Li2Al3O4N (Cmc21) by DFT-r2SCAN -> total magnetic moment per atom 0.00 μ_B/atom